First-principles data

Calculations on the reaction Ru(PF3)5(g) + 15/2 CH3OH(g) → Ru(s) + 15/2 CO(g) + 5 PH3(g) + 15 HF(g) with optB88-vdW//rev-vdW-DF2 (remark: this method missed its lab check, putting depositions too far uphill) yield an electronic reaction energy of 21.13 eV, a reaction free energy with each gas at 1 bar (200 °C) of 5.50 eV, a reaction free energy with each gas at 1 bar (300 °C) of 2.75 eV and a reaction free energy with each gas at 1 bar (400 °C) of -0.02 eV.
With rev-vdW-DF2, we obtain for the reaction RhH(PF3)4(g) + 4 O3(g) → Rh(s) + 4 POF3(g) + 1/2 H2(g) + 4 O2(g) (remark: this method missed its lab check, putting depositions too far uphill) an electronic reaction energy of -14.44 eV, a reaction free energy with each gas at 1 bar (200 °C) of -16.60 eV, a reaction free energy with each gas at 1 bar (300 °C) of -17.05 eV and a reaction free energy with each gas at 1 bar (400 °C) of -17.48 eV.
Calculations on the reaction Ir(acac)3(g) + 3/2 Si2H6(g) → Ir(s) + 3 SiH3OC(CH3)(CHC(CH3)(O))(g) (acac: acetylacetonate) with rev-vdW-DF2 (remark: this method missed its lab check, putting depositions too far uphill) yield an electronic reaction energy of -2.00 eV, a reaction free energy with each gas at 1 bar (200 °C) of -2.59 eV, a reaction free energy with each gas at 1 bar (300 °C) of -2.71 eV and a reaction free energy with each gas at 1 bar (400 °C) of -2.83 eV.
With r²SCAN+rVV10//rev-vdW-DF2, we obtain for the reaction MoOCl4(g) + 2 H2(g) → Mo(s) + 1/2 O2(g) + 4 HCl(g) (remark: this method missed its lab check, putting depositions too far uphill) an electronic reaction energy of 3.17 eV, a reaction free energy with each gas at 1 bar (200 °C) of 2.09 eV, a reaction free energy with each gas at 1 bar (300 °C) of 1.86 eV and a reaction free energy with each gas at 1 bar (400 °C) of 1.64 eV.
Calculations on the deposition of MoSi2(s) from Mo(CO)6(g) and 4 SiH3Cl(g), releasing 2 SiCl2(g), 6 CO(g) and 6 H2(g) with rev-vdW-DF2 (remark: this method missed its lab check, putting depositions too far uphill) yield an electronic reaction energy of 5.89 eV, a reaction free energy with each gas at 1 bar (200 °C) of -0.26 eV, a reaction free energy with each gas at 1 bar (300 °C) of -1.41 eV and a reaction free energy with each gas at 1 bar (400 °C) of -2.56 eV.
With r²SCAN+rVV10//rev-vdW-DF2, we obtain for the reaction 2 CoCp(CO)2(g) + SiCl4(g) + 3 H2(g) → Co2Si(s) + 2 CpH(g) + 4 CO(g) + 4 HCl(g) (remark: this method missed its lab check, putting depositions too far uphill) an electronic reaction energy of 5.45 eV, a reaction free energy with each gas at 1 bar (200 °C) of 2.37 eV, a reaction free energy with each gas at 1 bar (300 °C) of 1.75 eV and a reaction free energy with each gas at 1 bar (400 °C) of 1.15 eV.
Calculations on the reaction Cu(P(CH3)3)(acac)(g) + 3/2 [AlI3]2(g) + 7/2 H2(g) → CuAl2(s) + Al(acac)I2(g) + P(CH3)3(g) + 7 HI(g) (acac: acetylacetonate) with r²SCAN+rVV10//rev-vdW-DF2 (remark: this method missed its lab check, putting depositions too far uphill) yield an electronic reaction energy of 5.21 eV, a reaction free energy with each gas at 1 bar (200 °C) of 2.88 eV, a reaction free energy with each gas at 1 bar (300 °C) of 2.46 eV and a reaction free energy with each gas at 1 bar (400 °C) of 2.04 eV.
With r²SCAN+rVV10//rev-vdW-DF2, we obtain for the reaction 1/4 TiSi2(s) + SiH3Cl(g) → 3/2 Si(s) + 1/4 TiCl4(g) + 3/2 H2(g) (remark: this method missed its lab check, putting depositions too far uphill) an electronic reaction energy of -0.23 eV, a reaction free energy with each gas at 1 bar (200 °C) of -0.58 eV, a reaction free energy with each gas at 1 bar (300 °C) of -0.64 eV and a reaction free energy with each gas at 1 bar (400 °C) of -0.70 eV.
Calculations on the reaction Ni(iPr-dad)2(g) + 3 Al(N(CH3)2)3(g) → NiAl3(s) + 3 HN(CH3)2(g) + 6 CH3CCH(g) + 10 HCN(g) + 31/2 H2(g) (iPr-dad: 1,4-diisopropyl-1,4-diazabutadiene) with rev-vdW-DF2 (remark: this method missed its lab check, putting depositions too far uphill) yield an electronic reaction energy of 34.45 eV, a reaction free energy with each gas at 1 bar (200 °C) of 8.13 eV, a reaction free energy with each gas at 1 bar (300 °C) of 3.60 eV and a reaction free energy with each gas at 1 bar (400 °C) of -0.94 eV.
With r²SCAN+rVV10//rev-vdW-DF2, we obtain for the reaction Cu(dmap)2(g) → Cu(s) + 2 CH3N(CH3)CH2C(CH3)O(g) + H2(g) (dmap: 1-dimethylamino-2-propoxide) (remark: this method missed its lab check, putting depositions too far uphill) an electronic reaction energy of 0.69 eV, a reaction free energy with each gas at 1 bar (200 °C) of -1.40 eV, a reaction free energy with each gas at 1 bar (300 °C) of -1.77 eV and a reaction free energy with each gas at 1 bar (400 °C) of -2.14 eV.
With r²SCAN+rVV10//rev-vdW-DF2, we obtain for the reaction Co(acac)3(g) + Si2H6(g) → CoSi2(s) + 2 CH3CCH(g) + 3 CH2CO(g) + 3 CO(g) + 13/2 H2(g) (acac: acetylacetonate) (remark: this method missed its lab check, putting depositions too far uphill) an electronic reaction energy of 13.26 eV, a reaction free energy with each gas at 1 bar (200 °C) of 2.88 eV, a reaction free energy with each gas at 1 bar (300 °C) of 1.05 eV and a reaction free energy with each gas at 1 bar (400 °C) of -0.79 eV.
Calculations on the reaction TiI4(g) + 2 Si2H6(g) → TiSi2(s) + 2 SiI2(g) + 6 H2(g) with RPBE//rev-vdW-DF2 (remark: this method missed its lab check, putting depositions too far uphill) yield an electronic reaction energy of 2.51 eV, a reaction free energy with each gas at 1 bar (200 °C) of -0.49 eV, a reaction free energy with each gas at 1 bar (300 °C) of -1.05 eV and a reaction free energy with each gas at 1 bar (400 °C) of -1.62 eV.
With optB88-vdW//rev-vdW-DF2, we obtain for the reaction 1/2 [Al(N(CH3)2)3]2(g) + RuO4(g) + 11/2 H2(g) → RuAl(s) + 3 HN(CH3)2(g) + 4 H2O(g) (remark: this method missed its lab check, putting depositions too far uphill) an electronic reaction energy of -5.36 eV, a reaction free energy with each gas at 1 bar (200 °C) of -5.27 eV, a reaction free energy with each gas at 1 bar (300 °C) of -5.45 eV and a reaction free energy with each gas at 1 bar (400 °C) of -5.60 eV.
With r²SCAN+rVV10//rev-vdW-DF2, we obtain for the reaction Rh(C2H4)2Cp(g) + 3/2 SiH2Cl2(g) → RhSi(s) + CpH(g) + 1/2 SiCl2(g) + 2 C2H4(g) + 2 HCl(g) (remark: this method missed its lab check, putting depositions too far uphill) an electronic reaction energy of 1.14 eV, a reaction free energy with each gas at 1 bar (200 °C) of -1.03 eV, a reaction free energy with each gas at 1 bar (300 °C) of -1.46 eV and a reaction free energy with each gas at 1 bar (400 °C) of -1.88 eV.
With optB88-vdW//rev-vdW-DF2, we obtain for the reaction NbCp(CO)4(g) + 2/3 Si3H8(g) → NbSi2(s) + 5/3 CH3CCH(g) + 4 CO(g) + 11/6 H2(g) (remark: this method missed its lab check, putting depositions too far uphill) an electronic reaction energy of 4.27 eV, a reaction free energy with each gas at 1 bar (200 °C) of 0.16 eV, a reaction free energy with each gas at 1 bar (300 °C) of -0.64 eV and a reaction free energy with each gas at 1 bar (400 °C) of -1.42 eV.
Calculations on the reaction 2 Co(acac)2(g) + 9 Al(N(CH3)2)3(g) → Co2Al9(s) + 4 CH3CHCH2(g) + 19 CH3NCH2(g) + 4 C2H4(g) + 8 HCN(g) + 8 CO(g) + 47/2 H2(g) (acac: acetylacetonate) with RPBE//rev-vdW-DF2 (remark: this method missed its lab check, putting depositions too far uphill) yield an electronic reaction energy of 44.64 eV, a reaction free energy with each gas at 1 bar (200 °C) of -2.74 eV, a reaction free energy with each gas at 1 bar (300 °C) of -10.95 eV and a reaction free energy with each gas at 1 bar (400 °C) of -19.20 eV.
With optB88-vdW//rev-vdW-DF2, we obtain for the reaction Ni(acac)2(g) + 3/2 [Al(N(CH3)2)3]2(g) → NiAl(s) + 2 Al(N(CH3)2)2(acac)(g) + 5 CH3NCH2(g) + 5/2 H2(g) (acac: acetylacetonate) (remark: this method missed its lab check, putting depositions too far uphill) an electronic reaction energy of 4.96 eV, a reaction free energy with each gas at 1 bar (200 °C) of -1.49 eV, a reaction free energy with each gas at 1 bar (300 °C) of -2.63 eV and a reaction free energy with each gas at 1 bar (400 °C) of -3.77 eV.
Calculations on the reaction 3 MoCl4(g) + 1/2 Si2Cl6(g) + 15/2 H2(g) → Mo3Si(s) + 15 HCl(g) with rev-vdW-DF2 (remark: this method missed its lab check, putting depositions too far uphill) yield an electronic reaction energy of 2.33 eV, a reaction free energy with each gas at 1 bar (200 °C) of -0.09 eV, a reaction free energy with each gas at 1 bar (300 °C) of -0.61 eV and a reaction free energy with each gas at 1 bar (400 °C) of -1.11 eV.
Calculations on the reaction 17/4 TaSi2(s) + Ta(N(CH3)2)5(g) → 5/4 Si3N4(s) + 19/4 SiC(s) + 21/4 TaC(s) + 15 H2(g) with optB88-vdW//rev-vdW-DF2 (remark: this method missed its lab check, putting depositions too far uphill) yield an electronic reaction energy of -10.09 eV, a reaction free energy with each gas at 1 bar (200 °C) of -20.59 eV, a reaction free energy with each gas at 1 bar (300 °C) of -22.10 eV and a reaction free energy with each gas at 1 bar (400 °C) of -23.64 eV.
Calculations on the reaction 2 Ni(tmeda)Cl2(g) + 8/7 SiH3CH3(g) → Ni2Si(s) + 2 tmeda(g) + 1/7 SiCl4(g) + 8/7 CH3(g) + 24/7 HCl(g) (tmeda: tetramethylethylenediamine) with rev-vdW-DF2 (remark: this method missed its lab check, putting depositions too far uphill) yield an electronic reaction energy of 1.55 eV, a reaction free energy with each gas at 1 bar (200 °C) of -1.49 eV, a reaction free energy with each gas at 1 bar (300 °C) of -2.04 eV and a reaction free energy with each gas at 1 bar (400 °C) of -2.59 eV.
With rev-vdW-DF2, we obtain for the reaction 3 Ir(acac)3(g) + 10 SiH3Cl(g) → Ir3Si5(s) + 9/2 CH3CHCH2(g) + 5 SiCl2(g) + 9 CH2CO(g) + 9/2 C2H4(g) + 9/2 CO2(g) + 15 H2(g) (acac: acetylacetonate) (remark: this method missed its lab check, putting depositions too far uphill) an electronic reaction energy of 15.93 eV, a reaction free energy with each gas at 1 bar (200 °C) of -7.74 eV, a reaction free energy with each gas at 1 bar (300 °C) of -12.14 eV and a reaction free energy with each gas at 1 bar (400 °C) of -16.52 eV.
With RPBE//rev-vdW-DF2, we obtain for the reaction Sc(N(CH3)2)3(g) + 6 [AlH(CH3)2]2(g) → Al3Sc(s) + 9 Al(CH3)3(g) + 3 HCN(g) + 9 H2(g) (remark: this method missed its lab check, putting depositions too far uphill) an electronic reaction energy of 7.24 eV, a reaction free energy with each gas at 1 bar (200 °C) of -3.77 eV, a reaction free energy with each gas at 1 bar (300 °C) of -5.76 eV and a reaction free energy with each gas at 1 bar (400 °C) of -7.75 eV.
With optB88-vdW//rev-vdW-DF2, we obtain for the reaction WO2Cl2(g) + 5 SiH2Cl2(g) → WSi2(s) + SiCl2(g) + 2 SiO(g) + 10 HCl(g) (remark: this method missed its lab check, putting depositions too far uphill) an electronic reaction energy of 10.65 eV, a reaction free energy with each gas at 1 bar (200 °C) of 6.08 eV, a reaction free energy with each gas at 1 bar (300 °C) of 5.18 eV and a reaction free energy with each gas at 1 bar (400 °C) of 4.29 eV.
With r²SCAN+rVV10//rev-vdW-DF2, we obtain for the reaction TiBr4(g) + 7/3 Al(CH3)3(g) + 7/2 H2(g) → TiAl(s) + 4/3 AlBr3(g) + 7 CH4(g) (remark: this method missed its lab check, putting depositions too far uphill) an electronic reaction energy of -5.00 eV, a reaction free energy with each gas at 1 bar (200 °C) of -4.68 eV, a reaction free energy with each gas at 1 bar (300 °C) of -4.73 eV and a reaction free energy with each gas at 1 bar (400 °C) of -4.75 eV.